When NbYO4 (space group Cmc21, orthorhombic) is calculated with r2SCAN+rVV10, the hole mass (harmonic mean over directions) is 2.079 m_e.
When RbLi2F3 (space group I4/mmm) is calculated with r2SCAN-L, the volume is 12.0 Å³ per atom.
We ran HSEsol on GaAuS2 (space group I-42d, tetragonal) and found that its electron effective mass is 0.12 electron masses.
When Al2AgNaS2Te2 (space group C2, monoclinic) is calculated with HSE06 hybrid DFT, the calculated band gap is 2.76 eV.
When CrPb2 (space group P6222) is calculated with HSE06 hybrid DFT (remark: not the ground state), the formation energy is 0.21 eV per atom.
We ran DFT (PBEsol) on In2AuPd (space group P-3m1, trigonal) and found that its resistivity times mean free path, ρλ (mean over directions) is 9.773 10⁻¹⁶ Ω m², its resistivity times mean free path, ρλ (in the basal plane) is 8.065 10⁻¹⁶ Ω m², its resistivity times mean free path, ρλ (along c) is 16.95 10⁻¹⁶ Ω m² and its Poisson's ratio (Hill average) is 0.427.
When TiZrCSe (space group R3m, rhombohedral) is calculated with DFT (PBEsol), the formation energy is -1.21 eV per atom.
When Nb4Ti2C3 (space group P-3m1, trigonal) is calculated with DFT-LDA, the density of states within about 0.2 eV of the Fermi level is 0.841 states/eV per atom.
We ran r2SCAN meta-GGA on Co2MnMg (space group P4/mmm, tetragonal) ((001) plane strained biaxially by -1.5%) and found that its calculated band gap is 0.00 eV.
When ZnBeSe2 (space group P-4m2, tetragonal) (-1% strain applied along the [001] axis) is calculated with B1WC, the calculated smallest direct gap is 3.396 eV.
When Cu3Mo (space group Pmmn, orthorhombic) (keeping the MoNi3 lattice) is calculated with DFT (PBEsol) (remark: without LO-TO splitting), the highest zone-center phonon is 311 cm⁻¹.
We ran HSE06 hybrid DFT on SnCaCl4 (space group C2/m, monoclinic) (keeping the CaSnBr4 lattice) and found that its calculated band gap is 3.88 eV.